Computed values

Calculations on CaCu2Si in P63/mmc with PBEsol yield a total magnetic moment per atom of 0.0 μ_B/atom. With r²SCAN+D3, we obtain for SbAsBr6 in R3 a total magnetic moment per atom of 0.0 μ_B/atom.